rSCAN run on yttrium scandium boride (Y3ScB8) (No. 191) (remark: doubtful: it includes the strain energy of another functional's geometry) finished: energy of mixing from YB2 and ScB2 in the P6/mmm structure = 20.63 meV/atom